Calculated properties

## detachment of NO from surface-bound Mo(NO), with both NO and Mo staying adsorbed, on Mo(111)
harmonic transition-state theory on RPBE//rev-vdW-DF2 results
remark: only an estimate, as no saddle converged
log10 k_fwd (s⁻¹) at 200 °C: 9.3
log10 k_fwd (s⁻¹) at 300 °C: 9.9
log10 k_fwd (s⁻¹) at 400 °C: 10.4
log₁₀(k_−1/s⁻¹), reverse step, per site with θ = 1 for each reacting adsorbate, T = 300 °C: 9.4

## reaction Ni(Cp)* → Ni(cyclo[CCHCHCHCH])* + H* on Ni(111)
harmonic transition-state theory on rev-vdW-DF2 results
remark: this method missed its lab check on barriers; the barrier may be too low, as DFT didn't follow the whole path
log10 k_fwd (s⁻¹) at 200 °C: 7.8
log10 k_fwd (s⁻¹) at 300 °C: 8.6
log10 k_fwd (s⁻¹) at 400 °C: 9.1
log₁₀(k_−1/s⁻¹), reverse step, per site with θ = 1 for each reacting adsorbate, T = 300 °C: 8.3

## Rh(CH₂CHCH₂)(CO)₂* → Rh(CH₂CHCH)(CO)₂* + H* on Rh(211)
harmonic transition-state theory on r2SCAN+rVV10//rev-vdW-DF2 results
remark: the same calculation in rev-vdW-DF2 missed its lab check on barriers; the slab's lower magnetic state isn't used
log10 k_fwd (s⁻¹) at 200 °C: 9.4
log10 k_fwd (s⁻¹) at 300 °C: 10.0
log10 k_fwd (s⁻¹) at 400 °C: 10.4
log₁₀(k_−1/s⁻¹), reverse step, per site with θ = 1 for each reacting adsorbate, T = 300 °C: 8.1
reactive sticking coefficient at 300 °C (log10): 0.0

## I loss from cyclic CH(SiI₃)CHCHCHCH* to cyclic CH(SiI₂)CHCHCHCH* and adsorbed I on Si-terminated NiSi₂(111)
harmonic transition-state theory on optB88-vdW//rev-vdW-DF2 results
remark: the same calculation in rev-vdW-DF2 missed its lab check on barriers
log10 k_fwd (s⁻¹) at 200 °C: 6.1
log10 k_fwd (s⁻¹) at 300 °C: 7.3
log10 k_fwd (s⁻¹) at 400 °C: 8.2
log₁₀(k_−1/s⁻¹), reverse step, per site with θ = 1 for each reacting adsorbate, T = 300 °C: -1.4
reactive sticking coefficient at 300 °C (log10): 0.0

## process Al(Me-amd)(C₂H₅)₂_ad → Al(Me-amd)(C₂H₅)_ad + C₂H₅_ad on the Al/Sc-terminated Al₃Sc(111) slab, Me-amd: N,N'-dimethylacetamidinate
harmonic transition-state theory on RPBE//rev-vdW-DF2 results
remark: the reactant is unbound in this method, so this means little
log10 k_fwd (s⁻¹) at 200 °C: 6.6
log10 k_fwd (s⁻¹) at 300 °C: 7.7
log10 k_fwd (s⁻¹) at 400 °C: 8.4

## reaction Si2H6* + Cl* → SiH3SiH2* + HCl* on Sc/Si-terminated ScSi(010) (axes c < a < b)
harmonic transition-state theory on rev-vdW-DF2 results
remark: this method missed its lab check on barriers; the program warned about an electronic state; a reactant or product has no intact minimum
common logarithm of the rate constant of the forward reaction in s⁻¹ per site, at 200 °C and unit coverages: -15.3
common logarithm of the rate constant of the forward reaction in s⁻¹ per site, at 300 °C and unit coverages: -10.3
common logarithm of the rate constant of the forward reaction in s⁻¹ per site, at 400 °C and unit coverages: -6.7

## loss of one Br atom from adsorbed SiBrI₂ to the surface, forming SiI₂* and Br*, on Si-terminated NbSi₂(101̄2)
harmonic transition-state theory on rev-vdW-DF2 results
remark: this method missed its lab check on barriers
log10 k_fwd (s⁻¹) at 200 °C: 9.6
log10 k_fwd (s⁻¹) at 300 °C: 10.1
log10 k_fwd (s⁻¹) at 400 °C: 10.4

## reaction Ti(N(CH3)2)Cl* → Ti(N(CH3)2)* + Cl* on Al-terminated γ-TiAl(110)
harmonic transition-state theory on rev-vdW-DF2 results
remark: this method missed its lab check on barriers
log10 k_fwd (s⁻¹) at 200 °C: 1.9
log10 k_fwd (s⁻¹) at 300 °C: 3.7
log10 k_fwd (s⁻¹) at 400 °C: 5.0
log₁₀(k_−1/s⁻¹), reverse step, per site with θ = 1 for each reacting adsorbate, T = 300 °C: 12.5

## reaction Ru(chd)* + O* → Ru(cyclo[CH2CHCHCHCHCH])* + OH* on Ru(10-11), chd: 1,3-cyclohexadiene
harmonic transition-state theory on optB88-vdW//rev-vdW-DF2 results
remark: the same calculation in rev-vdW-DF2 missed its lab check on barriers
common logarithm of the rate constant of the forward reaction in s⁻¹ per site, at 200 °C and unit coverages: 1.2
common logarithm of the rate constant of the forward reaction in s⁻¹ per site, at 300 °C and unit coverages: 3.3
common logarithm of the rate constant of the forward reaction in s⁻¹ per site, at 400 °C and unit coverages: 4.9
log₁₀(k_−1/s⁻¹), reverse step, per site with θ = 1 for each reacting adsorbate, T = 300 °C: 3.4

## the reaction Al(CH3)BrCl* → AlBrCl* + CH3* on Al-terminated Al3Ta(110)
harmonic transition-state theory on optB88-vdW//rev-vdW-DF2 results
remark: the same calculation in rev-vdW-DF2 missed its lab check on barriers; the saddle has no imaginary mode on a rigid slab
log10 k_fwd (s⁻¹) at 200 °C: 3.8
log10 k_fwd (s⁻¹) at 300 °C: 5.3
log10 k_fwd (s⁻¹) at 400 °C: 6.3
log₁₀(k_−1/s⁻¹), reverse step, per site with θ = 1 for each reacting adsorbate, T = 300 °C: 9.9
reactive sticking coefficient at 300 °C (log10): 0.0

## surface reaction SiHN(C(CH₃)(NCH₃))(CH₃)(ads) → SiN(C(CH₃)(NCH₃))(CH₃)(ads) + H(ads) on δ-Ni₂Si(100) (Ni termination, b < a < c setting)
harmonic transition-state theory on rev-vdW-DF2 results
remark: this method missed its lab check on barriers; the surface itself rearranges
log10 k_fwd (s⁻¹) at 200 °C: 12.5
log10 k_fwd (s⁻¹) at 300 °C: 12.7
log10 k_fwd (s⁻¹) at 400 °C: 12.9
log₁₀(k_−1/s⁻¹), reverse step, per site with θ = 1 for each reacting adsorbate, T = 300 °C: 12.4

## AlH₃F* → AlH₂F* + H* on Al/Ir-terminated IrAl(110)
harmonic transition-state theory on optB88-vdW//rev-vdW-DF2 results
remark: the same calculation in rev-vdW-DF2 missed its lab check on barriers; the barrier may be too low, as DFT didn't follow the whole path
log10 k_fwd (s⁻¹) at 200 °C: 11.5
log10 k_fwd (s⁻¹) at 300 °C: 11.8
log10 k_fwd (s⁻¹) at 400 °C: 12.0